Calculated properties

With r2SCAN+rVV10, we obtain for an isolated slab with 8 metal-atom layers built from bulk ferroelectric Pca21 HfO2 in the (011) orientation (polar axis ∥ c, double-sided H2O adsorption at 2 per 37 Å² per face) (remark: not checked against measurements) a bond length averaged over cation layer 7 counting inward from the face toward which the polarization points of 2.120 Å and a bond length averaged over cation layer 8 counting inward from the face toward which the polarization points of 2.117 Å. With r2SCAN+rVV10, we obtain for an isolated slab with 8 metal-atom layers built from bulk ferroelectric Pca21 ZrO2 in the (011) orientation (polar axis ∥ c, double-sided NH3 adsorption at 3 per 38 Å² per face) (remark: not checked against measurements; it may have no barrier to the lower form; only metastable) a bond length averaged over cation layer 7 counting inward from the face toward which the polarization points of 2.144 Å and a bond length averaged over cation layer 8 counting inward from the face toward which the polarization points of 2.165 Å. With r2SCAN+rVV10, we obtain for a free-standing (101) film of 8 cation layers cut from polar orthorhombic (Pca21) Hf0.5Zr0.5O2 (polar axis c, Hf and Zr in alternate planes, with 2 × (O replaced by 2 F) on each face per 37 Å² cell) (remark: not checked against measurements; it may have no barrier to the lower form; only metastable) a bond length averaged over cation layer 7 counting inward from the face toward which the polarization points of 2.148 Å and a bond length averaged over cation layer 8 counting inward from the face toward which the polarization points of 2.023 Å.